DFT results

Q: What does r2SCAN-L give for SrCa2PbTe2Se2 (P2/m)?
A: The mean atomic volume is 31.3 Å³ per atom.

Q: What does DFT (PBEsol) give for NaMnCl3 (R-3) (-1.5% biaxial strain in the (11-20) plane)?
A: The softest optical mode frequency at q = 0 (negative if unstable) is 79.97 cm⁻¹.

Q: What does HSE06 hybrid DFT give for AlInPAs (Pmm2) (biaxial ε_∥ = -3.6%, (010) plane)?
A: The theoretical E_gap is 1.52 eV.

Q: What does MACE-MPA-0+D3(BJ) (machine-learned potential) give for SnNa2GeBr6 (R3)?
A: The softest optical mode frequency at q = 0 (negative if unstable) is 30.37 cm⁻¹.

Q: What does AM05 give for InRuBa2O6 (Fm-3m) (+1.5% biaxial (111) strain at constant perpendicular cell length) (remark: not the ground state)?
A: The largest single-site spin moment (m_max) is 1.823 Bohr magnetons.

Task: estimate the r2SCAN meta-GGA result for CuZn2Pd5 (I4/mmm).
Answer: theoretical E_gap 0.00 eV

Q: What does DFT (PBEsol) give for CdNa2GeS4 (I-4)?
A: The softest optical mode frequency at q = 0 (negative if unstable) is 65.49 cm⁻¹, the ⟨ε_∞⟩ is 4.620, the static refractive index n(0) averaged over directions is 2.150 and the optical birefringence (extraordinary minus ordinary) is 0.022.

Q: What does DFT (PBEsol) give for CsCdAs (C2/m) (remark: doubtful)?
A: The hole conductivity effective mass (directional harmonic mean) is 0.328 m₀.

Task: estimate the DFT (PBEsol) result for Sn2ReZrS8 (C2/m).
Answer: ΔH_f -0.65 eV per atom

Q: What does DFT (PBEsol) give for PbTlI3 (R-3)?
A: The c13 is 13.72 GPa, the c33 is 16.80 GPa, the c44 is 4.24 GPa, the ν_VRH is 0.422, the polycrystalline P-wave velocity is 1.781 km/s and the transverse elastic wave velocity in the polycrystal is 0.653 km/s.

Q: What does HSE06 hybrid DFT give for 4H-ZnS (external pressure of 7.5 GPa)?
A: The theoretical E_gap is 3.68 eV.
When ZnS (4H, P63mc) at ambient pressure is measured, the band gap is 3.85 eV.

Q: What does PET-OMAD-S (machine-learned potential) give for Cu3Pt (Pm-3m) (uniaxial strain ∥ [110]: +1%)?
A: The softest optical mode frequency at q = 0 (negative if unstable) is 130.9 cm⁻¹.